With HSE06@PBE, we obtain for BaNCTeCl (P21/m) a calculated smallest direct gap of 3.570 eV.
Calculations on Ba$_2$CuHgO$_4$ (P4/mmm) with GGA-PBEsol yield a formation energy of -1.66 eV/atom.